First-principles data

compound & case & theory & remark & result \\
\hline
gas-phase dissociative ionization e⁻ + InMe(NCO) → In(NCO) + CH3⁺ + 2 e⁻ & - & PBE0-D3(BJ)//ωB97X-D3(BJ) & not checked against measurements & thermochemical threshold energy at 0 K 10.66 eV \\
gas-phase COI₂ fragmenting into CI₂ and atomic oxygen & - & PBE0-D3(BJ)//ωB97X-D3(BJ) & not checked against measurements & bond dissociation energy at 0 K 7.39 eV \\
adsorption structure of H₂O on bare, non-hydroxylated m-WO₃(001) & intact molecule, surface coverage 0.92 nm^-2 & rev-vdW-DF2//r²SCAN+rVV10 & - & adsorption energy (negative if bound) -1.06 eV \\
gaseous Mo(NtBu)2Br⁻ & singlet, anion of: bromobis(tert-butylimido)molybdenum & B2GP-PLYP-D3(BJ)//ωB97X-D3(BJ) & - & electronic energy of the triplet relative to the singlet 0.36 eV \\
an adlayer of atomic N on Si-terminated ZrSi2(021) (axes c < a < b) & 0.92 nm² cell & optB88-vdW//rev-vdW-DF2 & not checked against measurements; the surface itself rearranges & mean formation energy per adsorbate (17.5 per nm², against N2(g)) -1.16 eV; mean formation energy per adsorbate (18.6 per nm², against N2(g)) -1.15 eV \\
conversion of cyclo[CH₂CH₂CH₂CH₂CH₂CH₂CHCH]* to cyclo[CH₂CH₂CH₂CHCH₂CH₂CHCH]* + H* over PtSi(011) (Si-terminated, axes chosen so that b < a < c) & - & harmonic transition-state theory on RPBE//rev-vdW-DF2 & - & log10 of the forward rate constant in s⁻¹ (200 °C) -14.1; log10 of the forward rate constant in s⁻¹ (300 °C) -9.4; log10 of the forward rate constant in s⁻¹ (400 °C) -6.1; log10 of the backward rate constant in s⁻¹ (300 °C, per site at unit coverages) -6.4; log10 of the reaction probability per collision from the gas (300 °C) -20.4 \\
surface reaction CH₃CH_ads → CH₃C_ads + H_ads on single-crystal Rh(111) & - & optB88-vdW//rev-vdW-DF2 & not checked against measurements & reaction energy (each species adsorbed separately) -0.76 eV \\
gaseous ScS & name: scandium monosulfide & ωB97X-D3(BJ) & - & Hirshfeld charge on the Sc atom 0.49 e; Hirshfeld charge on the S atom -0.49 e; Hirshfeld spin population on the Sc atom 1.01; Hirshfeld spin population on the S atom -0.01 \\
GeH₂ on hydroxylated α-Al₂O₃(0001) with 15.3 bridging OH per nm² & intact molecule, surface coverage 0.73 nm^-2 & r²SCAN+rVV10 & not checked against measurements & adsorption energy (negative if bound) -1.65 eV \\
clean RuAl(110) surface after uptake of 1.0 F atoms/nm² & simulation cell with a 1.00 nm² cross-section parallel to the surface & RPBE//r²SCAN+rVV10 & r2SCAN+rVV10 missed its lab check on level shifts; r2SCAN+rVV10's magnetism here may be an artefact & work function 4.72 eV; change in work function from the unmodified surface 0.13 eV \\
wurtzite GaN alloyed with Zn and Zr at 8.33% and 8.33% of the cation sites, respectively & zero pressure, one Ga₄₀Zn₄Zr₄N₄₈ SQS & r²SCAN+rVV10 & - & mean Bader charge of Ga 1.66 e; mean Bader charge of Zn 1.11 e; mean Bader charge of Zr 2.30 e; mean Bader charge of N -1.67 e \\
surface reaction CH₃O_ads → HCHO_ads + H_ads on single-crystal Mo(111) & - & rev-vdW-DF2 & this method missed its lab check & activation barrier from the adsorbed reactant 0.64 eV \\
reaction Ta(N(CH3)2)2* → Ta(CH3NCH2)(N(CH3)2)* + H* on Al-terminated Al3Ta(110) & - & optB88-vdW//rev-vdW-DF2 & the same calculation in rev-vdW-DF2 missed its lab check; the barrier may be too low, as DFT didn't follow the whole path & activation barrier from the adsorbed reactant 0.36 eV \\
(0001)-oriented β-Si₃N₄ with surface concentrations of 6.0 × 10¹⁴ NH₂/cm² and 6.0 × 10¹⁴ NH/cm² & C atom (in C2H7AlN; bonded to 3 H and C) of the adsorbed product of the step N-AlEt2* + NH3 → N-AlEt(NH2)* + C2H6 (earlier: AlEt3 monomer binds at N-H and loses Et as C2H6), adsorbed at a surface density of 0.67 × 10¹⁴ per cm² & r²SCAN+rVV10 & the product may have lower forms & bond length C-H 1.10 Å; bond length C-C 1.53 Å; height above the adsorbate-free surface's top heavy atom 2.6 Å \\
single SnSe sheet adopting the SnS crystal structure & with +2% strain applied biaxially, polarization flipped uniformly at constant lattice parameters & GGA-PBEsol & not checked against measurements & switching barrier 1.29 meV per 4-atom cell \\
low-density a-InGaZnO₄ model with ρ = 5.24 g·cm⁻³ & O atom (bonded to 2 In and 1 Ga at 1.82 to 2.13 Å), undefected host, quenched structure no. 7 & HSE06 on r²SCAN geometries & such values missed their lab check; a learned potential made the glass & quadrupole coupling C_Q of ¹⁷O 4.65 MHz \\
gaseous SiF(OMe) & name: fluoro(methoxo)silicon & PBE0-D3(BJ)//ωB97X-D3(BJ) & not checked against measurements; the ion is at best metastable & adiabatic electron affinity 0.12 eV; anion vertical detachment energy 0.48 eV \\
O-intercalated hcp Ru(0001) / hcp Ru(0001) junction at 45.6 O atoms per nm² & stacking from bottom to top, close-packed rows parallel & r²SCAN & this method missed its lab check; an idealized interface; the parted faces rebuild; a lower structure may exist & work of separation (at the weakest cut) 0.72 J/m² \\
CH₃C(CH₃)CH₃* dissociation to CH₃C(CH₂)CH₃* + H* on the TiN(100) surface exposing both N and Ti & - & optB88-vdW//rev-vdW-DF2 & the same calculation in rev-vdW-DF2 missed its lab check; a much lower path may exist & activation barrier from the adsorbed reactant 1.39 eV \\
wurtzite AlN alloyed with Sr and Ti at 4.17% and 4.17% of the cation sites, respectively & zero pressure, one Al₄₄Sr₂Ti₂N₄₈ SQS & r²SCAN+rVV10 & - & volume per cation site 21.53 Å³; c/a ratio 1.593; mean internal parameter u 0.3832 \\
wurtzite ZnO alloyed with Cd at 25% of the cation sites & zero external stress, single Zn₃₆Cd₁₂O₄₈ SQS cell, concerted ferroelectric switching via layered hexagonal geometry & r²SCAN & not checked against measurements & switching barrier 105.1 meV per formula unit; energy of the reversed state relative to the start, with the dopants left in place 0.8 meV per formula unit; spontaneous polarization (half the charge switched along c) 78.6 μC/cm² \\
the Σ3 (77-2)/(1 1 10)[1-10] asymmetric tilt grain boundary in bcc W & - & RPBE & not checked against measurements & work of separation 5.27 J/m² \\
single Ta_Si defect 3.2 Å beneath the Si-terminated Mo₃Si(110) surface & - & RPBE on rescaled rev-vdW-DF2 geometries & the same calculation in rev-vdW-DF2 missed its lab check on pure metals & substitution energy (Ta taken from solid Ta, Si returned to solid Si) 1.67 eV \\
amorphous oxide with a metal composition of In:Ga:Zn = 1:1:2 & Zn atom (neighbours O at 1.87, 1.89 and 1.90 Å; nearest metal Zn at 2.70 Å; 2.41 Å from the defect) at an O vacancy (charge +2; the missing O was bonded to 1 In, 1 Ga and 2 Zn; nearest metals Zn at 2.4 Å, In at 2.4 Å, Zn at 2.6 Å, Ga at 2.8 Å and Ga at 3.6 Å) & LAK ΔSCF on r²SCAN geometries & not checked against measurements; a learned potential made the glass; includes a lasting rearrangement of the glass; without the cell's charged background, about 0.2 eV higher per unit of positive charge & core-level Zn 2p binding-energy shift (relative to its element's mean in the defect-free film) 0.93 eV \\